{"formula": "Ba4LaSe5", "sg": "I4/mmm", "xc": "r²SCAN+rVV10", "states at the Fermi level [per eV per atom]": 0.24}
{"formula": "intermetallic Mg4Cu2Zn3", "sg": "C2/m", "xc": "r2SCAN", "states at the Fermi level [per eV per atom]": 0.26}
{"formula": "intermetallic CoIr2", "sg": "P-3m1", "xc": "r2SCAN", "states at the Fermi level [per eV per atom]": 1.07}
{"formula": "intermetallic RuRhPdPt", "sg": "P4mm", "xc": "r2SCAN", "states at the Fermi level [per eV per atom]": 0.90}
{"formula": "intermetallic YScInAl", "sg": "P4mm", "xc": "r2SCAN", "states at the Fermi level [per eV per atom]": 0.45}
{"formula": "intermetallic V2WRu5", "sg": "Pbam", "xc": "r2SCAN", "states at the Fermi level [per eV per atom]": 0.46}
{"formula": "barium copper tin phosphide BaCu4SnP2", "sg": "P4/mmm", "xc": "r2SCAN", "states at the Fermi level [per eV per atom]": 0.36}
{"formula": "intermetallic La3Cu3Al", "sg": "Cmcm", "xc": "r2SCAN", "states at the Fermi level [per eV per atom]": 0.83}
{"formula": "hafnium telluride Hf5Te8", "sg": "C2/m", "xc": "r²SCAN+rVV10", "states at the Fermi level [per eV per atom]": 0.40}
{"formula": "ZrTiIr2", "sg": "Cmcm", "xc": "r2SCAN", "states at the Fermi level [per eV per atom]": 0.39}
{"formula": "calcium palladium germanide Ca2Pd5Ge2", "sg": "P4/mmm", "xc": "r2SCAN", "states at the Fermi level [per eV per atom]": 0.50}
{"formula": "intermetallic Hf3Fe2", "sg": "P4/mmm", "xc": "r2SCAN", "states at the Fermi level [per eV per atom]": 0.58}